{"compound": "AlB7N6As2", "space_group": "Pm, monoclinic", "method": "PBE+D3(BJ)", "electronic density of states near the Fermi level (within about 0.4 eV) [states/eV per atom]": 0.116}
{"compound": "ordered Ge1.5Si1.5N4", "space_group": "Cc, monoclinic", "method": "HSE06@PBE", "computed band-gap energy [eV]": 4.57}
{"compound": "In4P2AsSb", "space_group": "Pmm2", "method": "GFN1-xTB (tight binding)", "remark": "without LO-TO splitting", "highest Γ-point phonon frequency [cm^-1]": 332}
{"compound": "ordered CdS0.2Se0.8", "space_group": "R3m, rhombohedral", "system": "+3% biaxial strain in the (001) plane", "method": "Stillinger-Weber (force field)", "E_strain [meV atom⁻¹]": 17.05, "mean in-plane stress σ_∥ (positive = tensile) [GPa]": 3.239}
{"compound": "ZrWC2", "space_group": "P-6m2, hexagonal", "system": "+2% biaxial strain in the (0001) plane", "method": "PET-OMat-S (machine-learned potential)", "lowest ω_opt(Γ) (< 0 if imaginary) [cm^-1]": 128.5}
{"compound": "Fe3SSe2", "space_group": "P-6m2, hexagonal", "system": "-0.8% uniaxial strain along [1-100]", "method": "PBE", "electronic density of states near the Fermi level (within about 0.4 eV) [states/eV per atom]": 1.124, "spin polarization ratio near the Fermi energy [%]": -41.65, "maximum local spin moment [μB]": 2.649, "E_strain [meV atom⁻¹]": 0.239, "uniaxial stress (tension positive) [GPa]": -0.604}
{"compound": "NbMoTe4", "system": "nanosheet, +1% biaxial strain in its plane", "method": "r²SCAN", "remark": "doubtful", "electronic density of states near the Fermi level (within about 0.2 eV) [states/eV per atom]": 0.357}
{"compound": "Al2Ir", "space_group": "I4/mcm", "system": "on the lattice of Al2Cu", "method": "PBE", "magnetic moment per atom [μB/atom]": 0.08}
{"compound": "Mn2Fe3", "space_group": "Fmmm, orthorhombic", "system": "+2.4% uniaxial strain along [010]", "method": "MEAM (force field)", "E_strain [meV atom⁻¹]": 3.976, "uniaxial stress (tension positive) [GPa]": 4.447}
{"compound": "CuSbTe2", "space_group": "P3m1, trigonal", "method": "PBEsol", "electronic density of states near the Fermi level (within about 0.2 eV) [states/eV per atom]": 0.449, "mean carrier speed at the Fermi energy [10⁵ m/s]": 4.163}
{"compound": "ordered Hf0.25Ti0.75O2", "space_group": "Pm, monoclinic", "system": "+2% biaxial strain in the (001) plane, other dimensions held", "method": "PBEsol", "computed smallest direct gap [eV]": 2.833}
{"compound": "Sb2Se3", "system": "nanosheet", "method": "LDA", "remark": "doubtful", "harmonic mean of the directional hole effective masses [m0]": 0.534}
{"compound": "Ni", "space_group": "Im-3m, cubic", "method": "PBEsol", "magnetic moment per atom [μB/atom]": 0.52, "measured": "Ni (bcc, Im-3m): saturation moment per atom = 0.52 μB (film under 3.5 nm thick on GaAs(001))"}
{"compound": "Al3P2As", "space_group": "P3m1, trigonal", "system": "-1.2% biaxial strain in the (0001) plane", "method": "PBEsol", "lowest ω_opt(Γ) (< 0 if imaginary) [cm^-1]": 72.90, "average ε_∞": 8.679}
{"compound": "Ni3AgCuIn", "space_group": "P-6m2", "system": "at 2.5 GPa", "method": "PW91", "electronic density of states near the Fermi level (within about 0.2 eV) [states/eV per atom]": 0.622}
{"compound": "Al4P2AsSb", "space_group": "Pmm2", "system": "+2% uniaxial strain along [010]", "method": "PBEsol", "longest Al bond length in the first coordination shell [Å]": 2.633, "mean strain normal to the load axis [%]": -0.538}